Computed values

amorphous SiO2 after drying, with 1.4 free OH/nm² and exposed, strained Si centers, O atom (bonded to C and Al, and to Si of the surface) of intact adsorbed AlMe2(OiPr), θ = 0.69 nm⁻²; r2SCAN on r2SCAN+rVV10 geometries (remark: one small patch, and a learned potential made the glass; the surface is metastable, as it has a lower form; at best metastable, as a reacted form is lower); Bader charge on O in the ground state: -1.43 e; final-state Bader charge of O, including the core-hole charge: -0.84 e; screening electrons gained by the adsorbate with the core hole (Bader count, which overstates charge transfer): 0.14